Relaxed structures from a DFT study of interstitial B in InAl3P4 (P-43m)

They can include metastable forms and reference structures, such as a clean host or a free molecule. Learned potentials proposed many of the starting structures, and made any amorphous part.

A periodic cell (Al18BIn6P24, charge -1), relaxed in DD-RSH-CAM with forces of up to 0.11 eV/Å left:
49
Lattice="-5.5794 -5.5794 5.5794 -5.5794 5.5794 5.5794 -5.5794 0 -11.1589" pbc="T T T"
P -7.024 -1.412 -9.559
Al -8.396 -0.021 -8.244
P -7.045 1.462 -6.99
Al -8.376 -2.838 -5.564
In -5.612 -0.081 -5.617
Al -8.428 2.69 -5.487
In -11.138 5.479 -5.55
P -9.9 1.283 -4.295
P -9.689 -4.174 -4.119
P -7.125 -1.422 -4.118
P -4.142 1.328 -4.141
Al -8.516 0.053 -2.856
Al -11.141 -2.838 -2.783
Al -5.66 -2.684 -2.775
Al -2.768 -0.057 -2.774
Al -13.813 -0.026 -2.79
Al -5.594 2.631 -2.777
Al -11.087 2.694 -2.847
P -9.695 4.13 -1.528
P -9.674 -1.514 -1.445
P -15.141 -1.416 -1.425
P -4.193 -1.419 -1.381
P -12.542 1.438 -1.421
P -7.112 1.38 -1.43
Al -8.345 2.877 -0.07
Al -8.379 -2.938 -0.019
In -11.129 -0.078 0.037
In -5.764 -0.097 0.141
P -9.819 1.685 1.353
P -6.952 4.158 1.383
P -12.589 -1.543 1.491
P -7.084 -1.781 1.565
P -4.221 1.325 1.566
Al -5.485 -3.012 2.762
Al -13.907 -0.028 2.756
Al -5.449 2.946 2.783
Al -8.306 0.824 2.869
B -7.949 -1.13 3.182
P -9.57 -1.771 4.07
P -4.125 -1.579 4.107
P -12.556 1.397 4.088
P -7.008 -4.233 4.161
P -6.865 1.918 4.308
In -6.311 -0.533 4.846
In -10.986 -0.098 5.413
Al -8.404 -3.013 5.691
Al -8.389 2.947 5.717
P -7.049 -1.577 7.04
P -9.585 1.325 6.969

A periodic cell (Al18BIn6P24, charge -2, net moment 1 μB), relaxed in DD-RSH-CAM:
49
Lattice="-5.5794 -5.5794 5.5794 -5.5794 5.5794 5.5794 -5.5794 0 -11.1589" pbc="T T T"
P -7.095 -1.472 -9.632
P -9.797 -1.6 -6.91
P -7.555 1.294 -6.869
In -5.112 0.758 -6.35
Al -8.17 -2.712 -5.504
In -11.203 -0.035 -5.508
Al -8.597 2.827 -5.502
In -11.269 -5.254 -5.21
P -6.743 -1.255 -4.341
P -9.34 -4.041 -3.974
P -9.771 1.412 -4.023
Al -12.039 -3.126 -3.001
Al -5.624 -2.758 -2.907
Al -8.189 -0.044 -2.921
Al -5.552 2.744 -2.866
Al -2.817 -0.044 -2.802
Al -11.201 2.767 -2.735
B -10.08 -3.167 -2.406
P -9.403 -1.561 -1.568
P -4.148 -1.494 -1.469
P -7.026 1.479 -1.499
P -9.658 4.125 -1.53
P -12.615 1.409 -1.424
In -11.038 -0.156 -0.192
Al -8.219 -2.781 0.036
In -5.597 0.018 -0.031
Al -8.395 2.788 -0.032
P -12.524 -1.562 1.316
P -9.629 -4.114 1.432
P -9.726 1.405 1.381
P -7.047 4.104 1.446
P -6.987 -1.401 1.52
P -4.205 1.463 1.499
Al -13.736 -0.114 2.738
Al -3.014 -0.137 2.825
Al -8.394 0.023 2.785
Al -5.673 -2.812 2.877
Al -5.619 2.837 2.874
P -9.751 -1.46 4.07
P -12.527 1.436 4.11
P -7.132 -4.15 4.161
P -7.067 1.449 4.166
P -4.335 4.28 4.305
Al -8.485 -2.794 5.569
In -11.129 -0.01 5.594
Al -8.398 2.792 5.615
P -7.352 -1.309 6.99
P -9.789 1.513 7.088
Al -8.545 0.067 8.48

A periodic cell (Al18BIn6P24, charge -3), relaxed in DD-RSH-CAM:
49
Lattice="-5.5794 -5.5794 5.5794 -5.5794 5.5794 5.5794 -5.5794 0 -11.1589" pbc="T T T"
P -7.04 -1.424 -9.565
Al -8.404 -0.039 -8.229
P -7.036 1.449 -6.986
Al -8.382 -2.81 -5.554
In -5.601 -0.116 -5.628
Al -8.405 2.696 -5.476
In -11.123 5.437 -5.549
P -9.881 1.294 -4.279
P -9.701 -4.169 -4.133
P -7.109 -1.429 -4.099
P -4.15 1.296 -4.145
Al -11.151 -2.828 -2.788
Al -5.623 -2.755 -2.76
Al -2.73 -0.115 -2.816
Al -13.805 -0.039 -2.759
Al -8.515 0.043 -2.846
Al -5.599 2.563 -2.759
Al -11.094 2.705 -2.848
P -7.066 -4.158 -1.493
P -9.68 4.112 -1.546
P -15.129 -1.452 -1.428
P -9.71 -1.498 -1.434
P -4.186 -1.43 -1.376
P -7.132 1.363 -1.408
P -12.545 1.452 -1.404
Al -8.41 -2.934 -0.006
Al -8.271 2.94 -0.037
In -11.106 -0.019 0.075
In -5.764 -0.105 0.157
P -9.761 1.743 1.306
P -6.835 4.304 1.261
P -12.564 -1.535 1.506
P -7.094 -1.787 1.571
P -4.236 1.31 1.606
Al -5.507 2.989 2.726
Al -5.509 -3.02 2.794
Al -13.924 -0.022 2.752
B -8.038 -1.125 3.139
Al -8.652 0.855 3.167
P -9.546 -1.954 4.077
P -4.155 -1.557 4.141
P -6.997 -4.285 4.174
P -6.85 1.929 4.272
In -6.401 -0.529 4.78
In -10.604 0.214 5.037
Al -8.396 -3.097 5.717
Al -8.398 2.865 5.699
P -7.055 -1.579 7.028
P -9.585 1.331 7.077

A periodic cell (Al18BIn6P24, charge +1), relaxed in HSE06 with forces of up to 0.11 eV/Å left:
49
Lattice="-5.5794 -5.5794 5.5794 -5.5794 5.5794 5.5794 -5.5794 0 -11.1589" pbc="T T T"
Al -8.263 -0.008 -8.334
P -9.66 -1.399 -7.012
P -6.954 1.445 -6.954
Al -8.371 -2.795 -5.586
Al -8.372 2.781 -5.563
In -11.143 -0.003 -5.544
In -5.458 0.023 -5.457
P -9.778 -4.144 -4.199
P -7.001 -1.483 -4.129
P -12.608 -1.414 -4.067
P -9.693 1.459 -4.107
Al -11.158 -2.808 -2.794
Al -8.345 -0.018 -2.841
Al -11.16 2.79 -2.784
Al -13.977 -0.016 -2.732
P -9.716 -1.419 -1.508
P -6.974 1.414 -1.549
P -12.628 1.46 -1.459
P -7.164 -4.172 -1.426
P -9.708 4.106 -1.423
P -4.292 -1.788 -1.286
In -0.12 0.023 -0.13
Al -8.378 2.641 -0.106
Al -8.336 -2.635 -0.048
In -11.178 -0.007 -0.038
In -5.5 0.062 -0.042
P -6.86 3.796 1.287
P -12.658 -1.396 1.433
P -6.996 -1.348 1.418
P -9.725 1.427 1.433
P -3.993 1.411 1.439
P -9.637 -3.871 1.534
B -8.376 -4.527 2.788
Al -11.21 -2.624 2.827
Al -5.533 -2.63 2.76
Al -14.05 -0.01 2.762
Al -8.366 0.035 2.787
Al -11.268 2.636 2.78
Al -5.47 2.639 2.805
Al -8.368 4.618 2.786
P -7.119 -3.874 4.05
P -4.152 4.093 4.137
P -9.732 -1.346 4.156
P -7.017 1.43 4.151
Al -8.406 -2.633 5.634
In -11.226 0.054 5.615
Al -8.36 2.645 5.696
P -7.021 4.11 7.006
P -9.77 1.412 7.13

A periodic cell (Al18BIn6P24, charge +1), relaxed in DD-RSH-CAM with forces of up to 0.10 eV/Å left:
49
Lattice="-5.5794 -5.5794 5.5794 -5.5794 5.5794 5.5794 -5.5794 0 -11.1589" pbc="T T T"
Al -8.262 -0.008 -8.334
P -9.656 -1.4 -7.014
P -6.954 1.448 -6.955
Al -8.372 -2.796 -5.585
Al -8.371 2.781 -5.563
In -11.143 -0.003 -5.544
In -5.456 0.023 -5.455
P -9.778 -4.143 -4.198
P -7.003 -1.486 -4.128
P -12.61 -1.416 -4.064
P -9.69 1.461 -4.105
Al -11.158 -2.807 -2.794
Al -8.344 -0.019 -2.842
Al -11.159 2.789 -2.784
Al -13.978 -0.017 -2.731
P -6.976 1.417 -1.553
P -9.714 -1.42 -1.511
P -12.631 1.463 -1.462
P -7.169 -4.17 -1.429
P -9.707 4.104 -1.426
P -4.293 -1.793 -1.286
In -0.122 0.024 -0.131
Al -8.378 2.64 -0.108
Al -8.336 -2.634 -0.049
In -11.178 -0.007 -0.038
In -5.499 0.064 -0.043
P -6.859 3.79 1.286
P -12.661 -1.398 1.435
P -6.998 -1.348 1.42
P -9.723 1.43 1.434
P -3.989 1.414 1.442
P -9.635 -3.866 1.536
B -8.375 -4.53 2.788
Al -11.21 -2.622 2.826
Al -5.532 -2.628 2.76
Al -14.052 -0.01 2.761
Al -8.366 0.036 2.787
Al -11.269 2.634 2.78
Al -5.469 2.638 2.806
Al -8.367 4.612 2.786
P -7.12 -3.87 4.048
P -7.02 1.432 4.149
P -4.149 4.09 4.136
P -9.73 -1.347 4.155
Al -8.406 -2.632 5.635
In -11.227 0.056 5.616
Al -8.36 2.644 5.697
P -7.022 4.108 7.009
P -9.768 1.415 7.135

A periodic cell (Al18BIn6P24, charge +2, atomic moments summing to 0.4 μB), relaxed in r2SCAN with forces of up to 0.14 eV/Å left:
49
Lattice="-5.5794 -5.5794 5.5794 -5.5794 5.5794 5.5794 -5.5794 0 -11.1589" pbc="T T T"
P -6.99 -1.41 -9.692
P -7.038 1.413 -6.988
Al -8.371 -2.779 -5.737
In -5.54 -0.045 -5.584
Al -8.369 2.767 -5.568
P -9.711 1.45 -4.128
P -9.583 -3.997 -4.003
P -7.159 -1.57 -3.995
B -7.829 -3.332 -3.303
Al -2.739 0.02 -2.771
Al -11.155 2.783 -2.814
Al -5.576 2.765 -2.779
Al -11.208 -2.734 -2.702
Al -8.44 0.048 -2.709
P -7.142 -3.999 -1.559
P -15.225 -1.454 -1.47
P -12.612 1.449 -1.499
P -9.764 -1.403 -1.391
P -4.075 -1.409 -1.428
P -7.022 1.453 -1.44
P -9.705 4.07 -1.436
In -16.688 -0.037 -0.044
In -5.578 0.002 0.019
Al -8.322 2.789 0.012
Al -8.451 -2.732 0.052
In -11.208 0.058 0.051
P -12.596 -1.496 1.449
P -9.658 1.454 1.447
P -4.114 1.469 1.446
P -7.013 4.17 1.432
P -9.715 -4.165 1.485
P -7.036 -1.46 1.454
Al -5.572 -2.782 2.765
Al -13.93 -0.134 2.783
Al -8.328 0.011 2.787
Al -2.784 0.026 2.774
Al -10.989 2.801 2.8
Al -5.556 2.81 2.775
P -6.979 -4.101 4.149
P -9.669 -1.467 4.077
P -4.14 -1.418 4.083
P -7.009 1.478 4.11
In -11.08 -0.036 5.541
Al -8.355 -2.788 5.584
In -5.585 0.005 5.577
Al -8.313 2.82 5.567
P -7.031 -1.456 7.032
P -9.697 1.492 6.983
Al -8.372 0.009 8.32

A periodic cell (Al18BIn6P24, charge +2, atomic moments summing to 0.4 μB), relaxed in r2SCAN with forces of up to 0.13 eV/Å left:
49
Lattice="-5.5794 -5.5794 5.5794 -5.5794 5.5794 5.5794 -5.5794 0 -11.1589" pbc="T T T"
P -7.069 -1.467 -9.657
P -9.702 -1.46 -7.033
P -7.08 1.454 -7.026
Al -8.287 -2.732 -5.632
In -5.53 0.058 -5.63
Al -8.417 2.789 -5.592
P -6.974 -1.403 -4.189
P -9.717 1.453 -4.14
P -9.596 -3.999 -4.02
Al -8.298 0.048 -2.87
Al -11.329 -2.778 -2.8
Al -11.163 2.765 -2.801
Al -5.584 2.783 -2.765
Al -2.787 0.009 -2.74
B -8.91 -3.332 -2.277
P -7.155 -3.997 -1.576
P -9.58 -1.57 -1.585
P -4.127 -1.456 -1.453
P -12.603 1.415 -1.485
P -7.027 1.45 -1.451
P -9.722 4.083 -1.449
In -11.198 -0.045 0.004
In -5.574 0.005 0.003
In -0.078 -0.036 0.038
Al -8.37 2.767 -0.011
Al -8.367 -2.779 0.157
P -12.613 -1.51 1.436
P -9.7 1.413 1.408
P -9.705 -4.13 1.499
P -7.019 -1.418 1.497
P -4.15 1.478 1.47
P -7.093 4.125 1.47
Al -11.11 2.845 2.703
Al -5.587 -2.782 2.814
Al -13.967 -0.134 2.796
Al -8.375 0.026 2.806
Al -2.831 0.011 2.792
Al -5.603 2.81 2.805
P -9.748 -1.41 4.113
P -7.045 1.469 4.133
P -7.041 -4.088 4.176
Al -8.425 -2.76 5.592
In -11.21 -0.037 5.623
In -5.58 0.002 5.561
Al -8.384 2.792 5.575
P -7.083 -1.409 7.007
P -9.759 1.479 7.01
Al -8.42 0.02 8.351
P -9.726 -1.41 9.727

A periodic cell (Al18BIn6P24, atomic moments summing to 0.3 μB), relaxed in r2SCAN with forces of up to 0.13 eV/Å left:
49
Lattice="-5.5794 -5.5794 5.5794 -5.5794 5.5794 5.5794 -5.5794 0 -11.1589" pbc="T T T"
P -7.046 -1.439 -9.644
P -9.75 -1.569 -6.937
P -7.379 1.278 -6.893
P -9.785 4.186 -6.93
In -5.489 0.078 -5.682
Al -8.218 -2.794 -5.575
In -11.161 -0.07 -5.487
Al -8.503 2.791 -5.493
In -11.137 -5.434 -5.385
P -6.894 -1.411 -4.175
P -9.427 -4.058 -4.01
P -9.734 1.413 -4.04
Al -11.992 -2.822 -2.759
Al -2.778 -0.015 -2.774
Al -8.199 0.05 -2.823
Al -11.157 2.786 -2.759
B -10.025 -2.834 -2.691
P -9.355 -1.516 -1.521
P -4.114 -1.471 -1.458
P -12.565 1.404 -1.464
P -6.948 1.512 -1.462
P -9.634 4.136 -1.511
In -11.035 -0.139 -0.141
Al -8.198 -2.816 0.042
In -5.583 -0.019 -0.006
Al -8.341 2.794 -0.012
P -9.629 -4.115 1.425
P -12.539 -1.522 1.364
P -9.672 1.398 1.383
P -6.986 -1.43 1.524
P -4.183 1.444 1.495
P -7.024 4.126 1.467
Al -11.104 -2.793 2.728
Al -11.101 2.756 2.744
Al -13.763 -0.056 2.782
Al -2.965 -0.12 2.808
Al -8.341 0.03 2.8
Al -5.611 2.807 2.85
Al -5.633 -2.806 2.867
P -9.717 -1.437 4.064
P -12.496 1.425 4.135
P -7.071 -4.143 4.195
P -7.024 1.447 4.194
Al -8.515 -2.818 5.531
In -11.099 -0.026 5.614
Al -8.363 2.81 5.611
P -7.377 -1.333 6.947
P -9.753 1.528 7.069
Al -8.51 0.086 8.438

A periodic cell (Al18BIn6P24, atomic moments summing to 0.3 μB), relaxed in r2SCAN with forces of up to 0.11 eV/Å left:
49
Lattice="-5.5794 -5.5794 5.5794 -5.5794 5.5794 5.5794 -5.5794 0 -11.1589" pbc="T T T"
P -7.026 -1.394 -9.602
Al -8.388 0.01 -8.286
P -7.028 1.466 -7.01
Al -8.368 -2.799 -5.584
In -5.59 -0.05 -5.607
Al -8.35 2.779 -5.556
In -11.122 5.528 -5.545
P -9.75 1.438 -4.155
P -9.688 -4.119 -4.133
P -7.114 -1.397 -4.131
P -4.13 1.356 -4.143
Al -11.147 -2.802 -2.785
Al -5.662 -2.648 -2.768
Al -13.836 0.014 -2.787
Al -8.448 0.009 -2.78
Al -2.771 -0.038 -2.786
Al -5.613 2.627 -2.789
Al -11.145 2.781 -2.783
P -9.683 4.175 -1.535
P -9.687 -1.499 -1.424
P -15.167 -1.391 -1.438
P -4.179 -1.401 -1.383
P -12.541 1.445 -1.406
P -7.098 1.393 -1.408
Al -8.368 -2.95 -0.054
Al -8.328 2.925 -0.084
In -11.078 -0.027 0.073
In -5.723 -0.066 0.15
P -9.815 1.784 1.337
P -6.942 4.181 1.387
P -7.092 -1.769 1.518
P -12.562 -1.501 1.478
P -4.168 1.4 1.529
Al -13.905 0.005 2.727
Al -5.522 -2.952 2.796
B -8.299 -1.131 2.829
Al -8.339 0.84 2.818
Al -5.46 2.943 2.776
P -9.61 -1.764 4.054
P -4.151 -1.502 4.114
P -12.543 1.399 4.062
P -7 -4.222 4.155
P -6.878 1.822 4.276
In -10.978 -0.064 5.428
In -5.639 -0.024 5.509
Al -8.347 -2.945 5.639
Al -8.382 2.937 5.69
P -7.025 -1.498 7.011
P -9.611 1.391 6.999
